First-principles data

Compound & Space group & Functional & Result \\
\hline
orthorhombic Mg$_3$Pd & Pnma, #62 & r²SCAN & orbital-resolved DOS at E$_F$ for Pd 4d (eV⁻¹ per Pd atom) 0.094 \\
trigonal VAlGe & P3$_2$12, #153 & r²SCAN & orbital-resolved DOS at E$_F$ for V 3d (eV⁻¹ per V atom) 0.90; orbital-resolved DOS at E$_F$ for Al 3p (eV⁻¹ per Al atom) 0.12; orbital-resolved DOS at E$_F$ for Ge 4s (eV⁻¹ per Ge atom) 0.015; orbital-resolved DOS at E$_F$ for Ge 4p (eV⁻¹ per Ge atom) 0.12 \\
monoclinic WRu$_2$Pt$_4$ & C2/m, #12 & r²SCAN & orbital-resolved DOS at E$_F$ for W 5d (eV⁻¹ per W atom) 0.66; orbital-resolved DOS at E$_F$ for Ru 4d (eV⁻¹ per Ru atom) 1.41; orbital-resolved DOS at E$_F$ for Pt 5d (eV⁻¹ per Pt atom) 0.68 \\
rhombohedral Y$_4$Pt$_2$Zn & R$\bar{3}$m, #166 & r²SCAN & orbital-resolved DOS at E$_F$ for Y 4d (eV⁻¹ per Y atom) 0.64; orbital-resolved DOS at E$_F$ for Pt 5d (eV⁻¹ per Pt atom) 0.11; orbital-resolved DOS at E$_F$ for Zn 3d (eV⁻¹ per Zn atom) 0.014 \\
cubic Rh$_2$CrGa & Fm$\bar{3}$m, #225 & r²SCAN & orbital-resolved DOS at E$_F$ for Rh 4d (eV⁻¹ per Rh atom) 1.06; orbital-resolved DOS at E$_F$ for Cr 3d (eV⁻¹ per Cr atom) 1.52; orbital-resolved DOS at E$_F$ for Ga 4s (eV⁻¹ per Ga atom) 0.007; orbital-resolved DOS at E$_F$ for Ga 4p (eV⁻¹ per Ga atom) 0.13 \\
tetragonal Ta$_2$Au & I4/mmm, #139 & r²SCAN & orbital-resolved DOS at E$_F$ for Ta 5d (eV⁻¹ per Ta atom) 0.60; orbital-resolved DOS at E$_F$ for Au 5d (eV⁻¹ per Au atom) 0.10 \\
Cu2RhSe2S & C2/m & r²SCAN & orbital-resolved DOS at E$_F$ for Cu 3d (eV⁻¹ per Cu atom) 0.36; orbital-resolved DOS at E$_F$ for Rh 4d (eV⁻¹ per Rh atom) 0.54; orbital-resolved DOS at E$_F$ for Se 4p (eV⁻¹ per Se atom) 0.47; orbital-resolved DOS at E$_F$ for S 3p (eV⁻¹ per S atom) 0.74 \\
orthorhombic Ti$_6$Co$_5$Rh & Immm, #71 & r²SCAN & orbital-resolved DOS at E$_F$ for Ti 3d (eV⁻¹ per Ti atom) 0.87; orbital-resolved DOS at E$_F$ for Co 3d (eV⁻¹ per Co atom) 0.22; orbital-resolved DOS at E$_F$ for Rh 4d (eV⁻¹ per Rh atom) 0.16 \\
monoclinic Sr$_3$Ca$_7$Ag$_4$ & C2/m, #12 & r²SCAN & orbital-resolved DOS at E$_F$ for Sr 4d (eV⁻¹ per Sr atom) 0.83; orbital-resolved DOS at E$_F$ for Ca 3d (eV⁻¹ per Ca atom) 0.68; orbital-resolved DOS at E$_F$ for Ag 4d (eV⁻¹ per Ag atom) 0.022 \\
rhombohedral CaGd$_2$Cu$_2$Al$_7$ & R$\bar{3}$m, #166 & r²SCAN & orbital-resolved DOS at E$_F$ for Ca 3d (eV⁻¹ per Ca atom) 0.32; orbital-resolved DOS at E$_F$ for Gd 5d (eV⁻¹ per Gd atom) 0.69; orbital-resolved DOS at E$_F$ for Gd 4f (eV⁻¹ per Gd atom) 0.032; orbital-resolved DOS at E$_F$ for Cu 3d (eV⁻¹ per Cu atom) 0.062; orbital-resolved DOS at E$_F$ for Al 3p (eV⁻¹ per Al atom) 0.23 \\
ErNi10Si2 & P4/nmm & r²SCAN & orbital-resolved DOS at E$_F$ for Er 5d (eV⁻¹ per Er atom) 0.21; orbital-resolved DOS at E$_F$ for Ni 3d (eV⁻¹ per Ni atom) 0.83; orbital-resolved DOS at E$_F$ for Si 3p (eV⁻¹ per Si atom) 0.23 \\
orthorhombic Co$_5$Ni & Cmmm, #65 & r²SCAN & orbital-resolved DOS at E$_F$ for Co 3d (eV⁻¹ per Co atom) 0.73; orbital-resolved DOS at E$_F$ for Ni 3d (eV⁻¹ per Ni atom) 0.75 \\
Pt2Au3 & R-3m & r²SCAN & orbital-resolved DOS at E$_F$ for Pt 5d (eV⁻¹ per Pt atom) 1.25; orbital-resolved DOS at E$_F$ for Au 5d (eV⁻¹ per Au atom) 0.11 \\
ScAu3 & Pmmn & r²SCAN & orbital-resolved DOS at E$_F$ for Sc 3d (eV⁻¹ per Sc atom) 0.67; orbital-resolved DOS at E$_F$ for Au 5d (eV⁻¹ per Au atom) 0.064 \\
triclinic Ba$_9$Nb$_{10}$O$_{30}$ & P$\bar{1}$, #2 & r²SCAN & orbital-resolved DOS at E$_F$ for Ba 5d (eV⁻¹ per Ba atom) 0.042; orbital-resolved DOS at E$_F$ for Nb 4d (eV⁻¹ per Nb atom) 0.97; orbital-resolved DOS at E$_F$ for O 2p (eV⁻¹ per O atom) 0.049 \\
orthorhombic YPdSi & Imm2, #44 & r²SCAN & orbital-resolved DOS at E$_F$ for Y 4d (eV⁻¹ per Y atom) 0.41; orbital-resolved DOS at E$_F$ for Pd 4d (eV⁻¹ per Pd atom) 0.19; orbital-resolved DOS at E$_F$ for Si 3p (eV⁻¹ per Si atom) 0.35 \\
Y2Pd4Pt2B & I4/mmm & r²SCAN & orbital-resolved DOS at E$_F$ for Y 4d (eV⁻¹ per Y atom) 0.25; orbital-resolved DOS at E$_F$ for Pd 4d (eV⁻¹ per Pd atom) 0.33; orbital-resolved DOS at E$_F$ for Pt 5d (eV⁻¹ per Pt atom) 0.32; orbital-resolved DOS at E$_F$ for B 2p (eV⁻¹ per B atom) 0.72 \\
triclinic Am$_4$Se$_7$S & P1, #1 & r²SCAN & orbital-resolved DOS at E$_F$ for Am 6d (eV⁻¹ per Am atom) 0.13; orbital-resolved DOS at E$_F$ for Am 5f (eV⁻¹ per Am atom) 1.96; orbital-resolved DOS at E$_F$ for Se 4p (eV⁻¹ per Se atom) 0.38; orbital-resolved DOS at E$_F$ for S 3p (eV⁻¹ per S atom) 0.36 \\
tetragonal Sr$_2$Pt$_4$AlSi$_3$ & P$\bar{4}$m2, #115 & r²SCAN & orbital-resolved DOS at E$_F$ for Sr 4d (eV⁻¹ per Sr atom) 0.52; orbital-resolved DOS at E$_F$ for Pt 5d (eV⁻¹ per Pt atom) 0.34; orbital-resolved DOS at E$_F$ for Al 3p (eV⁻¹ per Al atom) 0.49; orbital-resolved DOS at E$_F$ for Si 3p (eV⁻¹ per Si atom) 0.50 \\
CeRh3B & Pm-3m & r²SCAN & orbital-resolved DOS at E$_F$ for Ce 5d (eV⁻¹ per Ce atom) 0.034; orbital-resolved DOS at E$_F$ for Ce 4f (eV⁻¹ per Ce atom) 3.49; orbital-resolved DOS at E$_F$ for Rh 4d (eV⁻¹ per Rh atom) 0.15; orbital-resolved DOS at E$_F$ for B 2p (eV⁻¹ per B atom) 0.024 \\
Ba4Al3Si5 & P-6m2 & r²SCAN & orbital-resolved DOS at E$_F$ for Ba 5d (eV⁻¹ per Ba atom) 0.66; orbital-resolved DOS at E$_F$ for Al 3p (eV⁻¹ per Al atom) 0.31; orbital-resolved DOS at E$_F$ for Si 3p (eV⁻¹ per Si atom) 0.22 \\
rhombohedral Sc$_4$P$_2$Se & R$\bar{3}$m, #166 & r²SCAN & orbital-resolved DOS at E$_F$ for Sc 3d (eV⁻¹ per Sc atom) 0.74; orbital-resolved DOS at E$_F$ for P 3p (eV⁻¹ per P atom) 0.038; orbital-resolved DOS at E$_F$ for Se 4p (eV⁻¹ per Se atom) 0.057 \\
orthorhombic CuAg$_{14}$In & Amm2, #38 & r²SCAN & orbital-resolved DOS at E$_F$ for Cu 3d (eV⁻¹ per Cu atom) 0.065; orbital-resolved DOS at E$_F$ for Ag 4d (eV⁻¹ per Ag atom) 0.038; orbital-resolved DOS at E$_F$ for In 5s (eV⁻¹ per In atom) 0.072; orbital-resolved DOS at E$_F$ for In 5p (eV⁻¹ per In atom) 0.48 \\
tetragonal HfNi$_6$Sn & P4/mmm, #123 & r²SCAN & orbital-resolved DOS at E$_F$ for Hf 5d (eV⁻¹ per Hf atom) 0.10; orbital-resolved DOS at E$_F$ for Ni 3d (eV⁻¹ per Ni atom) 0.22; orbital-resolved DOS at E$_F$ for Sn 5s (eV⁻¹ per Sn atom) 0.020; orbital-resolved DOS at E$_F$ for Sn 5p (eV⁻¹ per Sn atom) 0.21 \\
monoclinic Y$_2$PtSi & P2$_1$/m, #11 & r²SCAN & orbital-resolved DOS at E$_F$ for Y 4d (eV⁻¹ per Y atom) 0.28; orbital-resolved DOS at E$_F$ for Pt 5d (eV⁻¹ per Pt atom) 0.080; orbital-resolved DOS at E$_F$ for Si 3p (eV⁻¹ per Si atom) 0.24 \\
rhombohedral HfMo$_2$Be$_9$ & R$\bar{3}$m, #166 & r²SCAN & orbital-resolved DOS at E$_F$ for Hf 5d (eV⁻¹ per Hf atom) 0.28; orbital-resolved DOS at E$_F$ for Mo 4d (eV⁻¹ per Mo atom) 0.19 \\
monoclinic PdCuGa$_5$ & C2/c, #15 & r²SCAN & orbital-resolved DOS at E$_F$ for Pd 4d (eV⁻¹ per Pd atom) 0.14; orbital-resolved DOS at E$_F$ for Cu 3d (eV⁻¹ per Cu atom) 0.050; orbital-resolved DOS at E$_F$ for Ga 4s (eV⁻¹ per Ga atom) 0.057; orbital-resolved DOS at E$_F$ for Ga 4p (eV⁻¹ per Ga atom) 0.18 \\
ScVCo & Imma & r²SCAN & orbital-resolved DOS at E$_F$ for Sc 3d (eV⁻¹ per Sc atom) 0.49; orbital-resolved DOS at E$_F$ for V 3d (eV⁻¹ per V atom) 1.06; orbital-resolved DOS at E$_F$ for Co 3d (eV⁻¹ per Co atom) 0.49 \\
monoclinic Nb$_5$Ru$_6$In & P2/m, #10 & r²SCAN & orbital-resolved DOS at E$_F$ for Nb 4d (eV⁻¹ per Nb atom) 0.89; orbital-resolved DOS at E$_F$ for Ru 4d (eV⁻¹ per Ru atom) 0.72; orbital-resolved DOS at E$_F$ for In 5s (eV⁻¹ per In atom) 0.027; orbital-resolved DOS at E$_F$ for In 5p (eV⁻¹ per In atom) 0.25 \\
monoclinic Zn$_7$Ga$_3$ & C2/m, #12 & r²SCAN & orbital-resolved DOS at E$_F$ for Zn 3d (eV⁻¹ per Zn atom) 0.008; orbital-resolved DOS at E$_F$ for Ga 4s (eV⁻¹ per Ga atom) 0.058; orbital-resolved DOS at E$_F$ for Ga 4p (eV⁻¹ per Ga atom) 0.33 \\
cubic Na$_{15}$Pb$_4$ & I$\bar{4}$3d, #220 & r²SCAN & orbital-resolved DOS at E$_F$ for Pb 6s (eV⁻¹ per Pb atom) 0.004; orbital-resolved DOS at E$_F$ for Pb 6p (eV⁻¹ per Pb atom) 1.92 \\
orthorhombic Ba$_2$Pt$_3$Ge$_5$ & Ibam, #72 & r²SCAN & orbital-resolved DOS at E$_F$ for Ba 5d (eV⁻¹ per Ba atom) 0.33; orbital-resolved DOS at E$_F$ for Pt 5d (eV⁻¹ per Pt atom) 0.26; orbital-resolved DOS at E$_F$ for Ge 4s (eV⁻¹ per Ge atom) 0.049; orbital-resolved DOS at E$_F$ for Ge 4p (eV⁻¹ per Ge atom) 0.32 \\